PBE gives TiNbO4 [No. 119] a magnetic moment per atom of 0.10 Bohr magnetons per atom. MS2 predicts that the (001) orthorhombic MnP surface [No. 62] (5.8 Å film) has a magnetic moment per atom of 1.16 Bohr magnetons per atom. r2SCAN gives TiTaV2O8 [No. 10] a magnetic moment per atom of 0.25 Bohr magnetons per atom. PBE predicts that V2CoNiGe2 [No. 115] has a magnetic moment per atom of 0.15 Bohr magnetons per atom. PBE predicts that the (10-10) MnNbP2 surface [No. 164] (5.7 Å film) has a magnetic moment per atom of 0.85 Bohr magnetons per atom. PBEsol gives Fe2PtNi [Pmmm] a magnetic moment per atom of 1.58 Bohr magnetons per atom. revTPSS gives a sheet of SnCrTe3 a magnetic moment per atom of 0.60 Bohr magnetons per atom. PBE gives the (11-20) NiFe surface [No. 166] (5.0 Å film) a magnetic moment per atom of 1.75 Bohr magnetons per atom. r2SCAN predicts that CaMnSi [No. 129] has a magnetic moment per atom of 0.80 Bohr magnetons per atom. PBE predicts that the (110) surface of bcc Fe [Im-3m] (16.0 Å film) has a magnetic moment per atom of 2.29 Bohr magnetons per atom. PW91 predicts that the (110) FeCoNi2 surface [No. 47] (6.0 Å film) has a magnetic moment per atom of 1.47 Bohr magnetons per atom. PBE predicts that the (100) surface of MnSnGe [P4/nmm] (8.6 Å film) (remark: not the ground state) has a magnetic moment per atom of 0.81 Bohr magnetons per atom.